Formula & System & Functional & Remark & Thermochemical threshold energy at 0 K [eV] \\
\hline
gas-phase dissociative electron attachment e⁻ + ZnH(iPr) → ZnH⁻ + iPr & - & ωB97M-V//ωB97X-D3(BJ) & not checked against measurements & 1.81 \\
gas-phase electron-impact dissociative ionization Au(PF3) + e⁻ → PF3⁺ + Au + 2e⁻ & - & r2SCAN-D4//ωB97X-D3(BJ) & not checked against measurements & 12.17 \\
reaction CH3Cl(g) + e⁻ → CH3⁺(g) + Cl(g) + 2e⁻ & - & CCSD(T)//ωB97X-D3(BJ) & - & 13.30 \\
gas-phase ion-pair dissociation e⁻ + SiCl2(AsH3) → SiCl(AsH3)⁺ + Cl⁻ + e⁻ & - & CCSD(T)//ωB97X-D3(BJ) & not checked against measurements & 7.18 \\
the gas-phase dissociative electron attachment e⁻ + WOF2 → WF2 + O⁻ & - & PBE0-D3(BJ)//ωB97X-D3(BJ) & not checked against measurements; a ground state's spin is unsure & 6.03 \\
ionizing collision of an electron with a free IF7 molecule producing IF6 + F⁺ + 2e & - & CCSD(T)//ωB97X-D3(BJ) & not checked against measurements & 19.26 \\
the gas-phase dissociative electron attachment e⁻ + SiCl3(NH2) → SiCl3⁻ + NH2 & - & B2GP-PLYP-D3(BJ)//ωB97X-D3(BJ) & not checked against measurements & 1.77 \\
electron-induced heterolytic dissociation SiF2(NH3) → SiF2⁻ + NH3⁺ in the gas phase & - & ωB97M-V//ωB97X-D3(BJ) & not checked against measurements & 10.54 \\
reaction WCl6(g) + e⁻ → WCl5⁺(g) + Cl(g) + 2e⁻ & - & r2SCAN-D4//ωB97X-D3(BJ) & not checked against measurements & 10.79 \\
polar dissociation of an isolated ZnH(NH2) molecule to ZnH⁺ and NH2⁻ by electron impact & - & B2GP-PLYP-D3(BJ)//ωB97X-D3(BJ) & not checked against measurements & 10.82 \\
the gas-phase ion-pair formation e⁻ + ZnMe(CH2SiMe3) → Zn(CH2SiMe3)⁺ + CH3⁻ + e⁻ & - & ωB97M-V//ωB97X-D3(BJ) & not checked against measurements & 10.02 \\
dissociative ionization of gaseous ReO3(OH) to ReO3⁺ + OH + 2e⁻ by electron impact & - & r2SCAN-D4//ωB97X-D3(BJ) & not checked against measurements & 15.18 \\
the gas-phase dissociative ionization e⁻ + WCl4Br → WCl3Br⁺ + Cl + 2 e⁻ & - & ωB97M-V//ωB97X-D3(BJ) & not checked against measurements & 10.81 \\
TiClBr2 + Cl⁻ channel of DEA to gaseous TiCl2Br2 & - & ωB97M-V//ωB97X-D3(BJ) & not checked against measurements; unsure, as CCSD(T) disagrees & 0.02 \\
ZrF2Cl + Cl⁻ channel of DEA to gaseous ZrF2Cl2 & - & PBE0-D3(BJ)//ωB97X-D3(BJ) & not checked against measurements & 1.45 \\
gas-phase ion-pair dissociation e⁻ + TiI4 → TiI3⁺ + I⁻ + e⁻ & - & ωB97M-V//ωB97X-D3(BJ) & not checked against measurements & 7.73 \\
gas-phase dissociative electron attachment e⁻ + nHexNH2 → CH3CH2CH2CH2CH2CH2 + NH2⁻ & parent molecule: hexylamine & ωB97M-V//ωB97X-D3(BJ) & not checked against measurements & 2.96 \\
gas-phase ion-pair dissociation e⁻ + SnBr2I → SnBr2⁺ + I⁻ + e⁻ & - & ωB97M-V//ωB97X-D3(BJ) & not checked against measurements & 7.35 \\
gas-phase dissociative ionization e⁻ + Zr(OiPr)4 → Zr(OiPr)3⁺ + OiPr + 2 e⁻ & - & ωB97M-V//ωB97X-D3(BJ) & not checked against measurements & 10.56 \\
gas-phase dissociative ionization e⁻ + CF2=CFCH=CH2 → CF2CFCHCH⁺ (rearranged) + H + 2 e⁻ & parent molecule: 1,1,2-trifluoro-1,3-butadiene & CCSD(T)//ωB97X-D3(BJ) & - & 12.12 \\
the gas-phase ion-pair formation e⁻ + TiCl2(OMe)2 → TiCl(OMe)2⁺ + Cl⁻ + e⁻ & - & r2SCAN-D4//ωB97X-D3(BJ) & not checked against measurements & 7.94 \\
gas-phase dissociative ionization e⁻ + BH3(py) → BH2(py)⁺ + H + 2 e⁻ & py: pyridine & ωB97M-V//ωB97X-D3(BJ) & not checked against measurements & 8.99 \\
gas-phase dissociative ionization e⁻ + Ta(NtBu)(NH2)2 → Ta(NH2)2 + NtBu⁺ (rearranged) + 2 e⁻ & - & ωB97M-V//ωB97X-D3(BJ) & not checked against measurements & 11.88 \\
the gas-phase dissociative ionization e⁻ + Y(SMe)3 → Y(SMe)2 + SMe⁺ + 2 e⁻ & - & r2SCAN-D4//ωB97X-D3(BJ) & not checked against measurements & 12.87 \\
the gas-phase dissociative electron attachment e⁻ + MoO2S → MoOS⁻ + O & - & r2SCAN-D4//ωB97X-D3(BJ) & not checked against measurements & 3.72 \\
gas-phase dissociative ionization e⁻ + HfCl4(SMe2) → HfCl4⁺ + Me2S + 2 e⁻ & - & B2GP-PLYP-D3(BJ)//ωB97X-D3(BJ) & not checked against measurements & 12.31 \\
gas-phase ion-pair dissociation e⁻ + CrF3 → CrF2⁺ + F⁻ + e⁻ & - & CCSD(T)//ωB97X-D3(BJ) & not checked against measurements & 11.17 \\
the gas-phase dissociative electron attachment e⁻ + [MgF2]2 → MgF2⁻ + MgF2 & - & B2GP-PLYP-D3(BJ)//ωB97X-D3(BJ) & not checked against measurements & 1.89 \\
ionizing collision of an electron with a free WO2 molecule producing WO + O⁺ + 2e & - & r2SCAN-D4//ωB97X-D3(BJ) & not checked against measurements; a ground state's spin is unsure & 21.01 \\
gas-phase dissociative ionization e⁻ + NHMe → CH2=NH + H⁺ + 2 e⁻ & parent molecule: methylaminyl radical & ωB97M-V//ωB97X-D3(BJ) & not checked against measurements & 14.78 \\
gas-phase dissociative electron attachment e⁻ + GaMe(OiPr) → GaMe + OiPr⁻ & - & CCSD(T)//ωB97X-D3(BJ) & not checked against measurements & 0.60 \\
SnClBr2 + Cl⁻ channel of DEA to gaseous SnCl2Br2 & - & r2SCAN-D4//ωB97X-D3(BJ) & not checked against measurements & -0.16 \\